Calculated properties

Within AM05, Fe9PtPd2 (P4/mmm) is found to have a net magnetic moment μ of 2.10 Bohr magnetons per atom.

cubic ordered Ba0.5Sr0.5CrO3 (Fm-3m) (biaxially strained by +3% in the (001) plane) was studied in PBEsol, where its net magnetic moment μ equals 0.00 Bohr magnetons per atom.

hexagonal Sr2YCo13B2 (P6/mmm) was studied in PBE, where its net magnetic moment μ equals 0.87 Bohr magnetons per atom.

Within r2SCAN, orthorhombic LiAsVO4 (Cmcm) is found to have a net magnetic moment μ of 0.00 Bohr magnetons per atom.

Within LDA, trigonal RbFeMo2O8 (rubidium iron molybdate) (P-3m1) (+1.5% uniaxial strain parallel to [1-100]) is found to have a net magnetic moment μ of 0.08 Bohr magnetons per atom.

Within PBEsol, NiRu (R-3m) (on the lattice of NiFe) is found to have a net magnetic moment μ of 0.00 Bohr magnetons per atom.

Within PBEsol, monoclinic CdCoSeTe (Cm) is found to have a net magnetic moment μ of 0.00 Bohr magnetons per atom.

tetragonal Fe3Co2Ni (P4/mmm) (biaxially strained by -2.4% in the (001) plane) was studied in AM05, where its net magnetic moment μ equals 2.03 Bohr magnetons per atom.

trigonal SnReS4 (P3m1) (P = 1.5 GPa) was studied in LDA (VWN), where its net magnetic moment μ equals 0.11 Bohr magnetons per atom.

Within PBE+U, Fe2CoBO5 (P-1) is found to have a net magnetic moment μ of 0.67 Bohr magnetons per atom.

MnVO3 (R3c) was studied in r2SCAN (remark: doubtful: it relaxed to a cell whose proportions differ from the given one's by over 8%), where its net magnetic moment μ equals 0.45 Bohr magnetons per atom.

cubic TmYAg2 (Fm-3m) ((111)-plane biaxial strain: +1.5%, cell clamped out of plane) was studied in PW91, where its net magnetic moment μ equals 0.32 Bohr magnetons per atom.